Simulation summary

| Compound | Case | Functional | Remark | Thermodynamic threshold energy at 0 K [eV] |
|---|---|---|---|---|
| electron-impact cracking of SiFBr gas to SiF⁺ + Br + 2e⁻ | - | B2GP-PLYP-D3(BJ)//ωB97X-D3(BJ) | not checked against measurements | 11.20 |
| gas-phase dissociative ionization e⁻ + nBu → 1-C4H8 + H⁺ + 2 e⁻ | parent molecule: butyl radical | ωB97M-V//ωB97X-D3(BJ) | not checked against measurements | 14.85 |
| gas-phase dissociative electron attachment e⁻ + Mn(MeCp)(CO) → Mn(CO)⁻ + MeCp | - | r2SCAN-D4//ωB97X-D3(BJ) | not checked against measurements | 2.86 |
| the gas-phase dissociative electron attachment e⁻ + SbOCl3 → SbCl3 + O⁻ | - | PBE0-D3(BJ)//ωB97X-D3(BJ) | not checked against measurements | 0.80 |
| dipolar dissociation (DD) channel e⁻ + GaH(OH) → [OH]⁻ + [GaH]⁺ + e⁻ (gas phase) | - | B2GP-PLYP-D3(BJ)//ωB97X-D3(BJ) | not checked against measurements | 9.59 |
| electron-impact ion-pair formation from gas-phase CHCl giving CCl⁺ and H⁻ | - | PBE0-D3(BJ)//ωB97X-D3(BJ) | not checked against measurements; a ground state's spin is unsure | 11.71 |
| electron-impact ion-pair formation from gas-phase HfF4(CO) giving HfF3(CO)⁺ and F⁻ | - | B2GP-PLYP-D3(BJ)//ωB97X-D3(BJ) | not checked against measurements | 10.42 |
| electron-impact ion-pair formation from gas-phase MnH(CO)3 giving Mn(CO)3⁺ and H⁻ | - | PBE0-D3(BJ)//ωB97X-D3(BJ) | not checked against measurements; a ground state's spin is unsure | 8.49 |
| dipolar dissociation (DD) channel e⁻ + BH(OH)2 → [OH]⁻ + [BH(OH)]⁺ + e⁻ (gas phase) | - | PBE0-D3(BJ)//ωB97X-D3(BJ) | not checked against measurements | 11.71 |
| process FeBr(CO)2(g) + e⁻ → Fe(CO)2(g) + Br⁺(g) + 2e⁻ | - | ωB97M-V//ωB97X-D3(BJ) | not checked against measurements; the double hybrid and the other functionals disagree; a ground state's spin is unsure | 15.37 |
| gas-phase ion-pair formation e⁻ + MnMe(CO) → MnMe⁻ + CO⁺ + e⁻ | - | r2SCAN-D4//ωB97X-D3(BJ) | not checked against measurements; a structure keeps a stray imaginary mode | 14.25 |
| electron-impact ion-pair formation from gas-phase ReOF4 giving ReF4⁺ and O⁻ | - | B2GP-PLYP-D3(BJ)//ωB97X-D3(BJ) | not checked against measurements | 14.88 |
| dissociative attachment process e + ZrFCl → Cl⁻ + ZrF in the gas phase | - | ωB97M-V//ωB97X-D3(BJ) | not checked against measurements; a ground state's spin is unsure | 1.53 |
| process CH3(g) + e⁻ → CH2(g) + H⁺(g) + 2e⁻ | - | B2GP-PLYP-D3(BJ)//ωB97X-D3(BJ) | not checked against measurements | 18.24 |
| the gas-phase dissociative electron attachment e⁻ + PHMe2 → PMe2⁻ + H | - | B2GP-PLYP-D3(BJ)//ωB97X-D3(BJ) | not checked against measurements | 2.77 |
| the gas-phase dissociative ionization e⁻ + CNMe → CH2NC + H⁺ + 2 e⁻ | parent molecule: methyl isocyanide | B2GP-PLYP-D3(BJ)//ωB97X-D3(BJ) | this method's mean absolute error is over its lab check's limit | 17.56 |
| gas-phase dissociative electron attachment e⁻ + SiMe2I → SiMeI + CH3⁻ | - | r2SCAN-D4//ωB97X-D3(BJ) | not checked against measurements | 2.63 |
| gas-phase dissociative electron attachment e⁻ + AlMe(NCO) → AlMe + NCO⁻ | - | PBE0-D3(BJ)//ωB97X-D3(BJ) | not checked against measurements | 0.46 |
| process YFCl2(g) + e⁻ → YFCl(g) + Cl⁺(g) + 2e⁻ | - | r2SCAN-D4//ωB97X-D3(BJ) | not checked against measurements | 18.32 |
| gas-phase ion-pair formation e⁻ + BMe3(AsH3) → BMe2(AsH3)⁺ + CH3⁻ + e⁻ | - | r2SCAN-D4//ωB97X-D3(BJ) | not checked against measurements | 9.24 |
| electron-impact ion-pair formation from gas-phase SiHFCl2 giving SiHCl2⁺ and F⁻ | - | ωB97M-V//ωB97X-D3(BJ) | not checked against measurements | 11.01 |
| EI fragmentation GaCl(AsH3) + e⁻ → [AsH3]⁺ + GaCl + 2e⁻ (gas phase) | - | ωB97M-V//ωB97X-D3(BJ) | not checked against measurements | 9.81 |
| gas-phase dissociative ionization e⁻ + Ga(OMe)3 → Ga(OMe)2 + OCH3⁺ (rearranged) + 2 e⁻ | - | PBE0-D3(BJ)//ωB97X-D3(BJ) | not checked against measurements | 10.82 |
| the gas-phase dissociative electron attachment e⁻ + SnMe2(iPr) → SnMe(iPr) + CH3⁻ | - | ωB97M-V//ωB97X-D3(BJ) | not checked against measurements | 1.69 |
| electron-impact cracking of IrO2I gas to IrO2⁺ + I + 2e⁻ | - | B2GP-PLYP-D3(BJ)//ωB97X-D3(BJ) | not checked against measurements; includes a large, rough spin-orbit shift | 12.96 |
| gas-phase dissociative ionization e⁻ + BMe(OiPr) → B(OiPr) + CH3⁺ + 2 e⁻ | - | CCSD(T)//ωB97X-D3(BJ) | not checked against measurements | 12.09 |
| gas-phase ion-pair formation e⁻ + Si(NH2)(NMe2)3 → Si(NMe2)3⁺ + NH2⁻ + e⁻ | - | ωB97M-V//ωB97X-D3(BJ) | not checked against measurements | 8.94 |
| the gas-phase ion-pair formation e⁻ + BCl3(thf) → BCl3⁻ + THF⁺ + e⁻ | thf: tetrahydrofuran | r2SCAN-D4//ωB97X-D3(BJ) | not checked against measurements | 8.95 |
| gas-phase dissociative ionization e⁻ + Ti(OMe)4(OH2) → Ti(OMe)3(OH2)⁺ + OCH3 + 2 e⁻ | - | B2GP-PLYP-D3(BJ)//ωB97X-D3(BJ) | not checked against measurements | 9.13 |
| the gas-phase dissociative electron attachment e⁻ + GeHBr → GeBr⁻ + H | - | PBE0-D3(BJ)//ωB97X-D3(BJ) | not checked against measurements | 1.25 |
| dissociative electron attachment to gas-phase SbO2Cl yielding SbOCl⁻ + O | - | ωB97M-V//ωB97X-D3(BJ) | not checked against measurements; unsure, as CCSD(T) disagrees | 0.07 |
| gas-phase dissociative attachment (e + NiCl(NH2) → NH2 + NiCl⁻) | - | ωB97M-V//ωB97X-D3(BJ) | not checked against measurements; a ground state's spin is unsure | 1.70 |